At the transition-state theory on optB88-vdW//r²SCAN+rVV10 (no better than guessing on published processes) level, the initial uptake of tris(tert-butoxy)(hydroxy)silane with no inhibitor on clean Ru(0001) compared with amorphous SiO₂ with an OH density of 4.1 nm⁻² (precursor supplied at 10 Pa) (remark: r2SCAN+rVV10 missed its lab check on sticking probabilities; first steps on ideal surfaces, not a film's selectivity; one patch of a glass that a learned potential made; the slab has a lower form; this approach missed its lab check on selectivity) shows a log10 of the ratio of the uptake rate on Ru(0001) to that on SiO₂ at 150 °C of 0.0.